Simulation summary

Zn2PAt (I-42d), (110) surface, 8.5 Å film; PBEsol; E_vac − E_VBM: 5.54 eV
CsNaZnS2, (001) film, about 8 Å thick (on the ordered crystal's own axes), with Se for the outermost S; PBEsol; E_vac − E_VBM: 4.48 eV